First-principles data

Calculations on AgSe₂O₅ (C2/c, No. 15) with r2SCAN+D3(BJ) yield a heat of formation of -0.67 eV atom⁻¹.